Compound & System & Method & Migration barrier for Br by vacancies along the easiest path, by HSE06 [eV] \\
\hline
tetragonal BiOBr & ion: Br, by: vacancy, directions: 1 & a search for hops corrected in HSE06 (with a learned potential, which alone relaxed some or all structures) & 0.82 \\